Calculated properties

crystal	system	functional	remark	isotropic ¹³⁷Ba hyperfine coupling a [MHz]	anisotropic ¹³⁷Ba hyperfine parameter b (A∥ = a + 2b) [MHz]
monoclinic HfO2	substitutional barium on the hafnium site adjacent to substitutional niobium on the hafnium site, charge -2, spin 1/2, about C1 symmetry, nucleus: Ba with 7 O at 2.37 to 2.59 Å, part of the defect, 3.34 Å from the atom with the most spin	DD-PBE0 on HSE06 geometries	the isotropic part lacks core polarization	-2.47	0.40